{"formula": "tetragonal AuAsO₄", "sg": "I4̄", "case": "(100) slab, 9.0 Å thin film", "xc": "DFT-r2SCAN", "conduction band minimum below the vacuum level [eV]": 6.25}
{"formula": "rhombohedral ZnIr₃Y₂", "sg": "R3̄m", "case": "Mn replacing Ir (Mn_{Ir}), 1-in-12 replacement", "xc": "optB88-vdW", "remark": "doubtful: it includes the strain energy of another functional's geometry", "substitution energy [eV]": 0.91}
{"formula": "sodium tin bromide", "case": "Cl replacing Br (Cl_{Br}) (next to 3 Na and 3 Sn) in a sheet, 1-in-12 replacement", "xc": "DFT (LDA)", "remark": "doubtful: it includes the strain energy of another functional's geometry", "substitution energy [eV]": -0.18}
{"formula": "cubic CuCa₄", "sg": "Pm3̄m", "case": "neutral native Ca interstitial (Caᵢ), 40-site supercell", "xc": "DFT-PBEsol", "remark": "doubtful: the cells may differ in a second way, such as a distortion that only some of them made, so their differences needn't come from the stated change", "density of states N(E) averaged over approximately EF ± 0.4 eV [states/eV per atom]": 1.002}
{"formula": "tetragonal Cu₂SrB₂O₆", "sg": "I4/mcm", "case": "neutral native O interstitial (Oᵢ), 44-site supercell", "xc": "DFT-r2SCAN", "remark": "not the ground state; doubtful: the moment doesn't fit the electron count, so bands are partly filled on this k-mesh", "total spin magnetic moment of the cell [μB]": 7.5, "highest spin moment of any atom [μB]": 0.888}
{"formula": "Ag5Te2Se", "sg": "C2/c", "case": "(110) surface, 8.7 Å film", "xc": "DFT-HSE06", "valence band maximum below the vacuum level [eV]": 5.62}
{"formula": "Ba4IrS6", "sg": "R-3c", "xc": "MN12-L", "remark": "doubtful: the average over energy may be far from the value at the Fermi level itself, and can even change the other way", "density of states N(E) averaged over approximately EF ± 0.4 eV [states/eV per atom]": 0.586}
{"formula": "tetragonal lanthanum disilicate", "sg": "P4₃2₁2", "xc": "DFT-r2SCAN", "remark": "doubtful: two programs disagree under PBEsol", "electron effective mass [m₀]": 2.99}